Compound & Space group & Method & Result \\
\hline
Fe12Bi11LiK4O38 & F-43m, no. 216 & HSE06 & calculated direct band gap 2.33 eV \\
Cd4AsPI2 & I-42m, no. 121 & HSE06 & calculated direct band gap 1.57 eV; calculated E_gap with SO coupling 1.45 eV \\
LaAlTcO5 & C2/c & HSE06 & calculated direct band gap 3.32 eV \\
W2SiO6 & R3m & r2SCAN & calculated direct band gap 0.27 eV \\